First-principles data

Task: estimate the HSE06 result for CdSbSe2I (No. 12).
Answer: calculated minimum vertical band gap 1.793 eV

Q: What does PBEsol+SOC give for Co2Ni2Cu (No. 164)?
A: The net spin moment is 0.85 Bohr magnetons per atom.

Task: estimate the PET-OMat-S (machine-learned potential) result for NiCu8Ga6 (R-3).
Answer: compression modulus 99 GPa

Task: estimate the rev-vdW-DF2 result for an ultrathin sheet of alpha-TiCl3 (thickness of 2 layers).
Answer: work function φ 5.37 eV

Q: What does r2SCAN+rVV10 give for Zn substituting for Al (next to 6 Al, 2 Cu and 4 Mo) in Mo4NiCuAl10 (No. 47) (1 of 20 replaced) (remark: doubtful: it includes the strain energy of another functional's geometry)?
A: The substitution energy E_sub is 0.67 eV.

Task: estimate the HSE06 result for a (10-10) slab of RuRh2Pd (No. 166) (slab thickness = 7.7 Å).
Answer: calculated band gap E_g 0.00 eV

Q: What does optB88-vdW give for a neutral native Ge interstitial in BaMg4Ge3 (No. 123) (32-atom simulation cell, with respect to the elemental phases) (remark: doubtful: it includes the strain energy of another functional's geometry)?
A: The E_f is 1.24 eV.

Task: estimate the rVV10+SOC result for Ag2RuBr6 (No. 148).
Answer: net spin moment 0.22 Bohr magnetons per atom

Q: What does HSE06 give for Bi substituting for Ti in 211 MAX phase Ti2AlC (1 of 16 replaced)?
A: The electronic DOS in a window of about ±0.4 eV centered on the Fermi energy is 0.286 states/eV per atom.

Task: estimate the SCAN+rVV10 result for W4Pt4AgAu3 (I4mm) (remark: doubtful: it includes the strain energy of another functional's geometry).
Answer: formation energy -0.16 eV atom⁻¹

Task: estimate the HSE06 result for a (110) slab of ordered Hg0.5Zn0.5S (No. 31) (slab thickness = 10.6 Å).
Answer: mean distance to the closest neighbouring atom 2.329 Å, film thickness t from the outermost nuclear positions 9.957 Å and shortest nearest-neighbor distance 2.154 Å

Task: estimate the MS-B86bl result for neutral H in an interstitial position in YbCuPbSe3 (No. 63) (36-atom simulation cell, with respect to the elemental phases) (remark: doubtful: it includes the strain energy of another functional's geometry).
Answer: E_f 0.02 eV